First-principles data

We ran SG4 on orthorhombic Pb2CdSe2Te (Immm) and found that its computed gap between the highest occupied and lowest unoccupied levels is 0.000 eV.
We ran PBEsol on a substitutional nitrogen impurity at the oxygen site (site 1 of 3) in B-vanadia (5% N doping) and found that its computed gap between the highest occupied and lowest unoccupied levels is 0.225 eV.